1. amorphous SiO2 with 4.1 OH/nm², reaction [C5H13O2Si]* + Mo(CO)6 → [C5H13O2Si]Mo(CO)5* + CO at a full inhibitor layer of trimethoxy(propyl)silane (bound by Si(nPr)(OMe)3 + H* → SiC5H13O2* + CH4O; 2.8 per nm²), less one molecule per cell,, supercell area of 1.45 nm²: ωB97M-V//r²SCAN+rVV10 (remark: not checked against measurements; one patch of a glass that a learned potential made; the slab has a lower form) TS energy relative to separated reactants 0.81 eV, activation energy from the adsorbed state 1.58 eV, reaction energy before product desorption, relative to the separated reactants 0.24 eV, net reaction energy with reactants and products at infinite separation 0.42 eV